First-principles data

crystal	space group	system	theory	E_strain [meV atom⁻¹]	σ (uniaxial, tension positive) [GPa]
delta-GaSe	P63mc	+2.4% uniaxial strain along [1-100], other dimensions held	rev-vdW-DF2	3.593	2.035